| Formula | System | Theory | Remark | Stable charge with the Fermi level at the VBM of amorphous Al2O3 [e] | Stable charge with the Fermi level at the CBM of amorphous Al2O3 [e] |
|---|---|---|---|---|---|
| oxygen vacancy near the a-Al2O3/a-SiO2 interface | 0.1 Å into the amorphous SiO2 from interface 2, at a site bonded to 1 Al + 1 Si | HISS | one site in one model; shallow levels aren't counted; a nearby site is lower; a lower state of another sort isn't counted; includes a wider rearrangement of the stack | 2 | 0.00 |